DFT results

Calculations on the reaction TiI4* → TiI3* + I* on Si-terminated C49-TiSi2(021) (axes a < c < b) with harmonic transition-state theory on RPBE//rev-vdW-DF2 (remark: the surface itself rearranges; the saddle has no imaginary mode on a rigid slab; it probably has a faster way to split) yield a log10 k_fwd (s⁻¹) at 200 °C of 12.3, a log10 k_fwd (s⁻¹) at 300 °C of 12.4 and a log10 k_fwd (s⁻¹) at 400 °C of 12.5.